Simulation summary

## Ni3GeTe2, sheet, two layers, turned 180°, Te over Te
DFT (LDA) results
density of states within about 0.2 eV of the Fermi level: 0.568 states/eV per atom
binding energy of the two layers: 0.225 J/m²